Simulation summary

triclinic YbSe4Br6 [P-1] by r2SCAN+rVV10 => absolute local spin moment on Yb including SOC 0.55 μB, total spin magnetization with SOC 0.10 μB per formula unit